| compound | space group | system | theory | remark | result |
|---|---|---|---|---|---|
| TaRu | P4/mmm | - | r2SCAN | - | reflectance R at λ = 589 nm 49.28 %; real part of the complex refractive index at 589 nm 3.922; extinction coefficient at 589 nm 2.590; real part of the complex refractive index at 193 nm 1.485 |
| PbCoRuO₆ | #163 | - | r2SCAN | - | electronic density of states near the Fermi level (within about 0.4 eV) 0.380 states/eV per atom; electron spin polarization in an energy window around EF 57.59 %; maximum spin magnetic moment on a single atom 1.169 μB; energy relative to the P312 ordering -0.793 meV atom⁻¹ |
| ordered MnSi₀.₅Ge₀.₅ | #4 | ε_biax = +0.8% in the (001) plane | PBEsol+DMFT | - | calculated electronic band gap 0.00 eV |
| ZrBi₂Au₂O₄Se₂ | #139 | - | WC | doubtful: it includes the strain energy of another functional's geometry | formation enthalpy -1.30 eV atom⁻¹ |
| Ti₃LuN₄ | #194 | - | PBEsol | - | electronic density of states near the Fermi level (within about 0.4 eV) 0.359 states/eV per atom; arithmetic mean of the Voigt and Reuss shear moduli 181.3 GPa; isotropic Young's modulus in the Voigt–Reuss–Hill (VRH) scheme 443.2 GPa; elastic stiffness coefficient c11 496.2 GPa; elastic stiffness coefficient c12 138.7 GPa; elastic stiffness coefficient c13 156.3 GPa |
| TaRhCoHg | I-4m2 | - | SevenNet-0 (machine-learned potential) | doubtful: it relaxed to a cell whose proportions differ from the given one's by over 8% | formation enthalpy -0.10 eV atom⁻¹ |
| ZrSnO4 | Pmmm | - | PBEsol | - | calculated electronic band gap 1.86 eV |
| CuSrSe₂ | #63 | - | AM05 | - | electronic density of states near the Fermi level (within about 0.2 eV) 0.142 states/eV per atom |